According to ωB97M-V/SMD//B3LYP-D4 with no outer waters, the [CrO3(C2H5NO2)] species in an aqueous medium (tetrahedral, singlet, ligand bound by 1 carboxyl O, protonated at amine N; ligand, in any protonation state: glycinate) has a ligand carboxyl O–Cr Wiberg bond order of 0.50, a smallest Cr–O(oxo) WBI of 1.55 and a highest Wiberg bond index between chromium and an oxo oxygen of 1.63.
According to ωB97M-V//ωB97X-D3(BJ), gaseous Sb(SiMe3)Cl (name: chloro(trimethylsilyl)antimony) (remark: not checked against measurements) has an adiabatic ionisation potential (AIP) for forming the rearranged cation of 7.23 eV.
At the ωB97M-V/SMD//B3LYP-D4 level, Si–Si bond cleavage in the SiGe cluster model SiF3-Si(GeH3)3 by OH⁻ in aqueous solution (3 additional explicit H₂O, etchant at 1 mol L⁻¹, associative reaction path) (remark: this method missed its lab check) shows a ΔG‡ component at 25 °C from the electronic energy in vacuum of 54.3 kJ/mol, a continuum solvation correction ΔΔG_solv to the free-energy barrier at 25 °C of -5.0 kJ/mol, a ΔZPVE term in ΔG‡ (25 °C) of -3.7 kJ/mol, a ΔH_therm contribution to ΔG‡(25 °C) of -2.2 kJ/mol and a ΔG‡ − ΔH‡ at 25 °C (entropic term, −TΔS‡) of 5.6 kJ/mol.
At the PBEsol on r2SCAN+rVV10 geometries level, a shorted capacitor of polar (Pca21) HfO2 (001) between Si-ended WSi2(001) electrodes (8 cation planes thick, tetragonal WSi2 strained to fit the film, abrupt single-domain model, polarization counted from cubic fluorite, polarized from bottom to top, with one O moved from the film's outermost layer into the electrode at the top interface, one per 52 Å², neutral cell) (remark: the same calculation in r2SCAN+rVV10 missed its lab check) shows an energy change on moving that oxygen atom into the electrode of 4.18 eV.
At the CCSD(T) with measured sublimation enthalpies level, the reaction NiCl2(g) + H2(g) → Ni(s) + 2 HCl(g) shows a ΔH_rxn(298 K) of -1.19 eV.
At the r²SCAN level, La on Hf's site next to Si on Hf's site in HfSiO4 (space group I41/amd) (charge -1, atom: O with 1 Si at 1.60 Å and 1 Hf at 2.11 Å, 2.7 Å from the defect) shows a ground-state Bader charge of O of -1.48 e and a change in O Bader charge relative to the perfect crystal of 0.00 e.
At the HSE06 on r2SCAN+rVV10 geometries level, 6-layer MoS2 stacked AbA BcB AbA CaC BcB CaC from bottom to top (stacking order: bottom → top, anions: uppercase) (remark: not checked against measurements) shows a layer 6 contribution to the VBM (layers counted from the bottom) of 0.00 %, a conduction band edge at K with respect to the vacuum level above the slab of -4.268 eV, a fraction of the CBM probability density in layer 1 from the bottom of 0.00 %, a fraction of the CBM probability density in layer 2 from the bottom of 0.00 %, a fraction of the CBM probability density in layer 3 from the bottom of 0.00 % and a fraction of the CBM probability density in layer 4 from the bottom of 0.00 %.
According to r2SCAN on HSE06 geometries, substitutional osmium on the silicon site in 4H-silicon carbide (space group P6_3mc, hexagonal) (4H polytype, charge +1, spin 1/2, on the quasi-cubic site of Si, about Cs symmetry, nucleus: C with 3 Si at 1.90 Å and 1 Os at 1.97 Å, 1.97 Å from the atom with the most spin) (remark: in a test radical the isotropic part was over 25% off the all-electron value) has an isotropic HFCC for ¹³C of -3.95 MHz and a ¹³C anisotropic hyperfine parameter b (A∥ = a + 2b) of 3.44 MHz.
At the r2SCAN molecular dynamics level, the recoil ejection of O from the surface of rearranged form of bare monoclinic HfO2(001) (kick along the outward normal to the O atom, which has 3 O-Hf bonds to the surface and lies 1.59 Å below the highest atom, 1.06 nm² cell at 0 K, one trajectory after a recoil of 12.32 eV) shows an elevation of O relative to its starting height at an elapsed time of 4.47 fs of 0.54 angstrom, an elevation of O relative to its starting height at an elapsed time of 9.2 fs of 1.08 angstrom, an elevation of O relative to its starting height at an elapsed time of 13.49 fs of 1.52 angstrom, an elevation of O relative to its starting height at an elapsed time of 19.48 fs of 2.05 angstrom, an elevation of O relative to its starting height at an elapsed time of 26.45 fs of 2.58 angstrom and an elevation of O relative to its starting height at an elapsed time of 33.08 fs of 3.01 angstrom.
At the r2SCAN ΔSCF on r2SCAN+rVV10 geometries level, a surface In atom (bonded to 3 As, and to Cl of the adsorbate; 0.3 Å below the adsorbate-free surface's top heavy atom) beside the adsorbed product of the step TiCl4 → TiCl3* + Cl* on bare InAs(110) (coverage 0.64 per nm²) (remark: its lab check passed, but had no case like this; its calibration, in a metal, may not carry over; the product may have lower forms) shows a BE(In 3d5/2) relative to E_vac of the surface prior to adsorption (single-line experimental calibration) of 449.12 eV.
At the r²SCAN level, cubic BN (F-43m) with Zn on 1.56% of the B sites (1.3×10²¹ cm⁻³) (periodic array of neutral dopants, at the undoped r2SCAN lattice, no spin-orbit coupling) (remark: not checked against measurements; its carriers are neither clearly free nor bound; the valence band edge is ill-defined) shows a computed center of gravity of the majority-spin in-gap impurity band relative to the valence-band maximum of 0.11 eV, a computed low-energy edge of the spin-majority impurity band (IB) in the forbidden gap, measured from the VB top of 0.00 eV, a computed energy from the top of the valence band to the top of the majority-spin impurity band within the bandgap of 0.24 eV, an occupancy of the majority-spin in-gap impurity band of 100 %, a Zn character of the majority-spin in-gap impurity band of 14 % and a combined contribution of the sites adjacent to the Zn dopant to the spin-majority defect band in the gap of 31 %.
At the r2SCAN+rVV10 level, the etch step (*Si)2(*SiH)Si• + HCl(g) → (*Si)2(*SiH)SiCl + H(g) (the dangling bond taking Cl from HCl) on H/Si(100)-(2×1) with H-Si-Si-H dimers (supercell cross-section 1.18 nm²) (remark: this method missed its lab check on barriers; semilocal DFT tends to lower or remove radicals' barriers) shows an E(TS) − E(adsorbed reactants) of 0.75 eV, a saddle-point energy relative to the separated-reactant asymptote of 0.52 eV, a reverse barrier from the adsorbed products of 0.23 eV and an overall barrier height (greatest energy of any state above any preceding one, desorption steps included) of 0.75 eV.
At the PBEsol ΔSCF on r2SCAN geometries level, substitutional zinc on the indium site complexed with substitutional hafnium on the indium site in bixbyite indium(III) oxide (charge 0, on the In site with 6 O at 2.13 to 2.23 Å and the In site with 6 O at 2.18 Å, atom: Hf with 6 O at 2.03 to 2.19 Å, part of the defect) (remark: such values missed their lab check, which had only other elements; the frozen core may make Hf's shifts 10 to 20% too large) shows a Hf 4f core-level shift with respect to Hf_In in the +1 charge state of -0.46 eV.
At the r2SCAN+rVV10 level, the band of the bend of OH bonded to three La (the 4th highest in wavenumber of 4 such; one mode per cell) at the reacting site after the step O-H* + O-HfCl3* → (O)2HfCl2* + HCl (earlier: HfCl4 binds at O-H and loses Cl as HCl) on hydroxylated h-La2O3(0001) (10.0 OH nm⁻²) (supercell cross-section 1.2 nm²) (remark: such values missed their lab check in r2SCAN+rVV10; one of several forms of this termination; the product may have lower forms; less sure, as it couples to atoms that were held) shows a harmonic frequency of 435 1/cm and a harmonic frequency ω of the deuterated analog (D for H) of 333 1/cm.
According to non-spin-polarized r2SCAN+rVV10//rev-vdW-DF2 in VASP, the surface reaction Al(C2H5)Cl(ads) → AlCl(ads) + C2H5(ads) on NiAl(100) (remark: the same calculation in rev-vdW-DF2 missed its lab check; these minima needn't be the lowest) has a forward E_b with the local minimum just ahead of the TS on the path as initial state of 0.206 eV and an E_a,rev from the local minimum directly following the TS of 0.919 eV.
At the r2SCAN on HSE06 geometries level, substitutional silicon on the boron site complexed with substitutional carbon on the nitrogen site in h-boron nitride (space group P6_3/mmc, hexagonal) (at the measured lattice, charge +1, spin 1/2, about Cs symmetry, nucleus: N with 2 B at 1.44 to 1.45 Å and 1 Si at 1.67 Å, 2.76 Å from the atom with the most spin, mean of 2 alike) (remark: in a test radical the isotropic part was over 25% off the all-electron value) shows a ¹⁴N Fermi contact hyperfine constant of 2.42 MHz and a nitrogen-14 anisotropic hyperfine parameter (A∥ − a)/2 of 1.28 MHz.